First-principles data

PBE0 run on Ba(C2H2O4)(C2O4)·2H2O in C2/c, monoclinic finished: calculated min. direct gap = 5.80 eV, density ρ = 2.58 g/cc, formation energy ΔE_cp relative to the most competing phases = 74 meV/atom
HSE06 run on sodium metagermanate (Na2GeO3) in Cmc2_1, orthorhombic finished: calculated min. direct gap = 5.16 eV, calculated E_g^SOC = 4.90 eV, density ρ = 3.31 g/cc, formation energy ΔE_cp relative to the most competing phases = -62 meV/atom; vs lab value: density 3.31 g/cm³ (295 K)
HSE06 run on Cu2MgSiTe4 in I-4, tetragonal finished: calculated min. direct gap = 1.55 eV, calculated E_g^SOC = 1.15 eV
HSE06 run on Ag2SnSe2S in Cmc21 finished: calculated min. direct gap = 0.85 eV, calculated E_g^SOC = 0.80 eV
r2SCAN+rVV10 run on Bi2GeTe4 in R-3m, rhombohedral finished: calculated min. direct gap = 0.87 eV; vs lab value: band gap 0.18 eV
HSE06 run on C2O in Cmcm finished: calculated min. direct gap = 3.03 eV
HSE06 run on rosiaite-type lead metaantimonate finished: calculated min. direct gap = 3.75 eV
r²SCAN run on CaGeSr in Pnma, orthorhombic finished: calculated min. direct gap = 0.76 eV
PBE0 run on BaO3Sr2 in P-3m1, trigonal finished: calculated min. direct gap = 4.90 eV, calculated E_g^SOC = 4.85 eV, density ρ = 5.42 g/cc, formation energy ΔE_cp relative to the most competing phases = 20 meV/atom
HSE06 run on Mg3Te4Zn in I-42m, tetragonal finished: calculated min. direct gap = 2.98 eV
HSE06 run on ErSeBr in Pmmn (remark: 4f levels left out) finished: calculated min. direct gap = 3.12 eV, calculated E_g^SOC = 3.00 eV
HSE06 run on GeSe3Si in C2/m, monoclinic finished: calculated min. direct gap = 1.63 eV, density ρ = 4.02 g/cc, formation energy ΔE_cp relative to the most competing phases = 85 meV/atom
HSE06 run on A-site-ordered perovskite Cu3O12Sn4Sr finished: calculated min. direct gap = 3.17 eV, density ρ = 6.91 g/cc, formation energy ΔE_cp relative to the most competing phases = 8 meV/atom
HSE06 run on manganese(II) niobate (MnNb2O6) in Pbcn, orthorhombic finished: calculated min. direct gap = 3.37 eV
HSE06 run on AsInTe3 in P2_1/m, monoclinic finished: calculated min. direct gap = 0.48 eV, calculated E_g^SOC = 0.09 eV
HSE06 run on Cu2Nb8O21 in C2/m, monoclinic finished: calculated min. direct gap = 2.14 eV